Computed values

GaCd3Cu8GdGe3Te4Se12 in #6; r²SCAN+rVV10; formation energy per atom: -0.45 eV atom⁻¹
Mn2Ti2GeAs in #26; r2SCAN; shear modulus G: 73 GPa; Young's modulus E: 177 GPa
(001) VAuO4 surface in #11; HSE06, as a correction to r²SCAN+rVV10; ionization potential from the HSE06 hybrid functional: 9.44 eV; EA (HSE06, most stable surface): 7.09 eV
AlB2-type lutetium diboride; r2SCAN; total magnetic moment per atom: 0.00 μ_B/atom